Calculated properties

The O_N-Zr_Al associate in wurtzite AlN (charge +1, spin 1/2, about Cs symmetry, nucleus: Al with 4 N at 1.86 to 1.93 Å, 2.95 Å from the atom with the most spin, mean of 2 alike) was studied in PBEsol on HSE06 geometries (remark: the isotropic part lacks core polarization), where its isotropic ²⁷Al HFCC equals 8.67 MHz and its axial part b of the aluminum-27 hyperfine interaction (A∥ = A_iso + 2b) equals -0.51 MHz.